| crystal | space group | theory | remark | mean electron mass [electron masses] |
|---|---|---|---|---|
| SrCaAl2Si2O8F2 | C2 | DFT-LDA | - | 0.45 |
| AlAsO4 | Cmmm, No. 65 | HSE | - | 0.33 |
| PoTeCl2 | C2/m, No. 12 | DFT-LDA | doubtful: the gap is so narrow that the bands may be inverted | 0.18 |
| ordered Sn0.5Ge0.1Si0.4 | Imm2, No. 44 | TASK | - | 0.14 |